Calculated properties

1. Ga₂TeS, 2D sheet: PBE formation energy per atom -0.5 eV per atom
2. AgGaO2 in P3m1: SevenNet-0 (machine-learned potential) formation energy per atom -1.0 eV per atom
3. α-quartz SiO₂ in P3₂21, trigonal: vdW-DF-cx (remark: doubtful: it includes the strain energy of another functional's geometry) formation energy per atom -2.7 eV per atom; vs experimental value: formation enthalpy -910.94 kJ/mol (alpha, 298 K)
4. Ti₅TaC₄Si₂ in P3m1, trigonal: PET-OMAD-S (machine-learned potential) formation energy per atom -0.9 eV per atom